Simulation summary

Ba3Sr3Ir3Al2Ga in Cm, -1.6% uniaxial strain along [010] by r²SCAN → longest distance from Al to its first shell of neighbours 2.487 Å, mean transverse strain 0.478 %
AlGaSe2 in #8 by SevenNet-l3i5+D3(BJ) (machine-learned potential) → volume 24.8 Å³/atom
ScTi2Cr3 in P4/mmm by SevenNet-l3i5 (machine-learned potential) (remark: not the ground state) → shear modulus (Hill average) 11.50 GPa, Young's modulus (Hill average) 33.60 GPa, elastic constant C11 203.7 GPa, elastic constant C12 115.8 GPa, elastic constant C13 116.6 GPa, elastic constant C33 188.5 GPa
Ta4ZnGaC2 in #187 by r²SCAN → volume 14.3 Å³/atom
Sn3Ge2Si3 in #156 by HSE06 → calculated band gap 0.00 eV
Cr in Im-3m, -0.5% biaxial strain in the (001) plane by r²SCAN → density of states within about 0.2 eV of the Fermi level 0.617 states/eV per atom, mean Fermi velocity 5.685 10⁵ m/s, energy relative to the unstrained cell 1.022 meV/atom, mean in-plane stress, positive in tension -3.049 GPa
In4NP2Sb in #156 by PBEsol → density of states within about 0.2 eV of the Fermi level 0.139 states/eV per atom
Ti2Ta5 in #139, (100) biaxial strain, ε = -1.2% by PBEsol → volume 17.2 Å³/atom
In7P6Sb in #8 by PET-OMAD-S (machine-learned potential) → bulk modulus 60 GPa
Tl2CdPbS4 in #121 by r²SCAN → bulk modulus 30 GPa
Zr2TaTe6 in #12, +4.5% [100]/[010] shear strain by HSE06+D3(BJ) → density of states within about 0.2 eV of the Fermi level 0.327 states/eV per atom
ReFe2Al in #216 by r²SCAN+SOC → density of states within about 0.2 eV of the Fermi level 0.919 states/eV per atom, largest spin moment on one atom 2.571 μB, largest orbital moment on one atom, in size 0.112 μB
Zr4AlIn in #8 by PBEsol → formation energy -0.34 eV/atom
SrCa3Cu4 in P3m1 by PET-OMAD-S (machine-learned potential) → formation energy -0.08 eV/atom
SrCd2As2 in #164, +1.6% [0001] uniaxial strain by r²SCAN → energy relative to the unstrained cell 1.312 meV/atom, uniaxial stress, positive in tension 1.179 GPa
Ca5MgTe5S in #8, (100) biaxial strain, ε = +0.75% by PBEsol (remark: doubtful) → mean electron effective mass 0.37 m_e
Co5PdAl6 in #65 by r²SCAN → net magnetic moment 0.20 μB/atom
Sn2SiPTe2 in #115, fixed Ti2SiPTe2 cell by r²SCAN+rVV10 → mean distance to the nearest neighbour 2.744 Å, mean distance from the Sn site to its 8 nearest neighbours 2.872 Å
MoTa3Co7Cu in #156 by PET-OMat-S (machine-learned potential) (remark: without LO-TO splitting) → highest zone-center phonon frequency 364 cm-1
CrIrGa in P3m1 by HSE06 → elastic constant C13 92.78 GPa, elastic constant C33 322.5 GPa, elastic constant C44 74.99 GPa, largest spin moment on one atom 3.571 μB, Poisson's ratio (Hill average) 0.333, longitudinal speed of sound in a polycrystal 4.731 km/s
Hg2PoTe in #123, +2% [110] uniaxial strain by PET-MAD-S 1.6 (machine-learned potential) (remark: without LO-TO splitting) → highest zone-center phonon frequency 116 cm-1
Al2CuInO5 in #156, fixed Sc2CuInO5 cell by r²SCAN+rVV10 (remark: doubtful) → spin polarisation near the Fermi level -61.79 %
CaAl2S4 in #97, -0.8% [100] uniaxial strain by PBEsol (remark: doubtful) → hole mass (harmonic mean over directions) 1.080 m_e
Hf2TiW3C2 in P3m1 by r²SCAN → formation energy -0.13 eV/atom